Computed values

1. Ba3 Ge4 Zn4 in Immm, (010) facet, terminated by Ba3 Ge4 Zn4 over Ba3 Ge4 Zn4: r2SCAN meta-GGA E_vac − E_F 3.37 eV
2. KCaBr3 in Pnma, (010) surface, ending in Br over Ca, from the bulk band edges: HSE06 hybrid DFT electron affinity 1.47 eV
3. P1 Ru1 S1 in P2_1/c, V_P: DD-RSH-CAM (remark: further charges may be stable) ε(0/+1) − E_v 0.26 eV, E_c − ε(0/+1) 0.78 eV, ε(-1/0) − E_v 0.58 eV, E_c − ε(-1/0) 0.46 eV
4. full-Heusler Fe2TiSi, B_Si: r2SCAN with HSE06 band edges ε(-1/0) − E_v 0.00 eV, E_c − ε(-1/0) 1.93 eV
5. RbScO2 in R-3m, (10-14) surface, ending in O over RbSc: r2SCAN meta-GGA energy of filled surface states above the top of the valence band 0.18 eV, directionally averaged tensile surface stress 1.5 N/m
6. C1 F1 K3 O3 in R-3c, V_O: r2SCAN with HSE06 band edges (remark: further charges may be stable) FWHM at 300 K of the luminescence from electron capture by a centre of charge +1 0.96 eV
7. Ga2TeSe2 in I41md, neutral Se vacancy, Se-rich: r2SCAN+rVV10 formation energy 2.43 eV
8. 2H-GaSb, Zn_Ga: HSE06 hybrid DFT ε(-1/0) − E_v 0.02 eV, E_c − ε(-1/0) 0.72 eV [measured: GaSb (F-43m): defect level above the valence band = 0.024 eV (for Zn, acceptor)]
9. ordered zinc-blende SiGe, Pd diffusing interstitially, neutral: RPA+ on HSE06's orbitals activation energy for 3D migration 0.26 eV
10. zinc-blende BAs, Au diffusing interstitially, -1 charge state: r2SCAN meta-GGA (remark: this method missed its lab check) migration energy barrier E_m within the (1 1 -1) plane 1.71 eV
11. anatase TiO2 in I4_1/amd, (Mg_Ti + Nb_Ti) complex: HSE06 hybrid DFT (remark: shallow levels aren't counted) most negative stable charge state -1 e
12. Cd3 Mg1 O4 in Pmmm, Al_Mg, in the growth that favours it most: r2SCAN with HSE06 band edges (remark: further charges may be stable) formation energy (E_F = E_g/2) -0.63 eV
13. NaLuS2 in R-3m, Na vacancy, in the growth that favours it most: r2SCAN with HSE06 band edges (remark: further charges may be stable) formation energy (E_F = E_g/2) 0.03 eV
14. Cd1 Ga1 P1 S1 in R3m, In_Cd, in the growth that favours it most: r2SCAN with HSE06 band edges energy of formation for net charge +1 with the electron chemical potential at the VBM -1.22 eV, energy of formation for net charge 0 with the electron chemical potential at the VBM 0.89 eV, energy of formation for net charge -1 with the electron chemical potential at the VBM 3.46 eV
15. Rb2 S4 Sr1 Th1 in P2/m, Rb_Sr: r2SCAN+rVV10 with HSE06 band edges (remark: further charges may be stable) E_ZPL (electron capture, initial charge 0) 2.39 eV, reorganization energy for electron capture by the q = 0 defect 0.67 eV, average phonon energy for electron capture in charge state 0 21 meV, lower bound on the Huang–Rhys factor S for electron capture in charge state 0 31.1, configuration-coordinate crossing-point barrier for electron capture by the 0 charge state 1.12 eV, peak photon energy emitted if electron capture by the 0 charge state is radiative 1.73 eV
16. 4H-SiC, Sc replacing Si next to vanadium replacing Si: HSE06 hybrid DFT E_b for E_F at the VBM (isolated defects minus complex) 0.42 eV, E_b for E_F at midgap (isolated defects minus complex) 0.35 eV, E_b for E_F at the CBM (isolated defects minus complex) -0.46 eV, E_b for neutral defects (isolated defects minus complex) 1.45 eV
17. chalcopyrite CdGeAs2, As_Ge: HSE06 hybrid DFT ε(0/+1) − E_v 0.52 eV, E_c − ε(0/+1) 0.00 eV
18. Hf1 Ru2 Si1 in Fm-3m, V_Hf, in the growth that favours it most: r2SCAN with HSE06 band edges (remark: further charges may be stable) energy of formation for net charge -4 with the electron chemical potential at the VBM 1.90 eV
19. Al3.75Ru0.25C3 in R-3m, random alloy: r2SCAN meta-GGA volume 11.6 Å^3/atom
20. Ag2 In2 S1 Te3 in C2, V_Ag, in the growth that favours it most: r2SCAN+rVV10 with HSE06 band edges energy of formation for net charge 0 with the electron chemical potential at the VBM 0.77 eV, energy of formation for net charge -1 with the electron chemical potential at the VBM 0.81 eV
21. Bi1 O5 Y2 in P2_1/c, (102) facet, terminated by 2 Y over YBi and, on the other side, terminated by YBi over 10 O: r2SCAN meta-GGA mean direction-averaged surface stress (tensile positive) -0.2 N/m
22. B2 Fe2 Y1 in I4/mmm, V_Fe^0, Fe-rich: r2SCAN meta-GGA formation energy 2.78 eV
23. C2 Ce2 W1 in P4_2/mnm, (101) facet, terminated by Ce over C and, on the other side, terminated by W over CeC: r2SCAN meta-GGA mean specific surface energy 1.70 J m⁻², mean direction-averaged surface stress (tensile positive) 0.9 N/m
24. palmierite-type Ba3V2O8, Vac_O^0, site 6c at 0 0 0.33, O-rich: r2SCAN meta-GGA formation energy before relaxation 5.79 eV, net magnetic moment change Δμ 0.0 Bohr magnetons